First-principles data

bare Ru(0001), reaction [C4H7O]* + Hf(MeCp)2Me(OMe) → Me* + [C4H7O]Hf(MeCp)2(OMe)* (Hf(MeCp)2Me(OMe) = methoxo(methyl)bis(methylcyclopentadienyl)hafnium) at a full inhibitor layer of butanal (bound by butanal → C4H7O* + ½ H2; 3.8 per nm²), 1.57 nm² cell, gas at 10 Pa; transition-state theory on rev-vdW-DF2//r2SCAN+rVV10 (remark: not checked against measurements; a product has no bond to the surface, and might desorb; an unconfirmed saddle; with estimated vibrations); common logarithm of the rate coefficient for the reverse process (per second) at 250 °C -3.5
bare W(110), reaction Mo(MeCp)(CO)2(NO) → O* + C8H7MoNO2* (Mo(MeCp)(CO)2(NO) = dicarbonyl(methylcyclopentadienyl)(nitrosyl)molybdenum) at a full inhibitor layer of bis(dimethylamino)dimethylsilane (bound by SiMe2(NMe2)2 → SiC4H12N* + C2H6N*; 1.3 per nm²), 1.48 nm² cell, gas at 10 Pa; transition-state theory on optB88-vdW//r2SCAN+rVV10 (remark: not checked against measurements; a spectator ligand has slipped on or left its metal; an unconfirmed saddle; the inhibitors move aside, over an unknown barrier; with estimated vibrations); common logarithm of the rate coefficient for the reverse process (per second) at 250 °C -15.2
clean (100) surface of TiN, reaction [C2H3O2]* + MoF6 → F* + [C2H3O2]MoF5* at a full inhibitor layer of acetic acid (bound by AcOH → C2H3O2* + ½ H2; 5.6 per nm²), less one molecule per cell,, surface cell area 1.78 nm², p = 10 Pa; transition-state theory on optB88-vdW//r2SCAN+rVV10 (remark: not checked against measurements; other bonds change too; with estimated vibrations); common logarithm of the rate coefficient for the reverse process (per second) at 400 °C 11.0
amorphous HfO2 with 6.7 OH/nm², reaction O-H* + Hf(NMe2)4 → O-Hf(NMe2)3* + HNMe2 (Hf(NMe2)4 = tetrakis(dimethylamido)hafnium) at a full inhibitor layer of 1,3-dimethylimidazol-2-ylidene (bound by IMe + H* → C5H9N2*; 0.8 per nm²), surface cell area 1.19 nm², p = 10 Pa; transition-state theory on rev-vdW-DF2//r2SCAN+rVV10 (remark: not checked against measurements; one patch of a glass that a learned potential made; with estimated vibrations); common logarithm of the rate coefficient for the reverse process (per second) at 250 °C 4.1; kB T² d ln k_des/dT for the gaseous product at 250 °C 0.77 eV; log10 k_des (k_des in s⁻¹) for the gaseous product at 250 °C 11.8; log10 of the reactive sticking coefficient at 250 °C 0.0